Calculated properties

Q: What does r2SCAN give for the 36 In atoms in a-In-Zn-O (cation ratio In:Zn = 1:1) (defect-free, quenched sample 6) (remark: not checked against measurements; a learned potential made the glass)?
A: The average initial-state In 1s binding energy shift of the 15 atoms coordinated by 5 O, relative to the average over all In atoms is 0.13 eV and the average initial-state In 1s binding energy shift of the 19 atoms coordinated by 6 O, relative to the average over all In atoms is -0.15 eV.

Task: estimate the r2SCAN result for the 48 In atoms in amorphous In-Zn oxide (In:Zn = 2:1) (defect-free, quenched sample 3) (remark: not checked against measurements; a learned potential made the glass).
Answer: average initial-state In 1s binding energy shift of the 23 atoms coordinated by 5 O, relative to the average over all In atoms 0.09 eV and average initial-state In 1s binding energy shift of the 24 atoms coordinated by 6 O, relative to the average over all In atoms -0.10 eV